At the r2SCAN, of the electrons alone, at long wavelengths level, Li2BeF4 [Fddd] shows a n<sub>max</sub> − n<sub>min</sub> of 0.005 and a refractive index n of 1.380. Experimentally, Li2BeF4 (rhombohedral, R-3) has a size of the birefringence of 0.006 and a refractive index of 1.3.

At the r2SCAN, of the electrons alone, at long wavelengths level, AuScGeTe3 [R3m] shows a n<sub>max</sub> − n<sub>min</sub> of 0.664 and a refractive index n of 4.857.